Q: What does HISS give for N on O's site with added H near the interface of amorphous SiO₂ on amorphous InGaZnO₄ (model 2) (1.5 Å from interface 1 on the amorphous InGaZnO₄ side) (remark: one site in one model; shallow levels aren't counted; the passivant doesn't stay bonded at the defect; a nearby site is lower; a lower state of another sort isn't counted; includes a wider rearrangement of the stack; its depth differs with its charge)?
A: The q(EF = E_VBM), a-InGaZnO₄ is 4 e and the stable charge state with the Fermi level at the conduction band minimum of a-InGaZnO₄ is 0.00 e.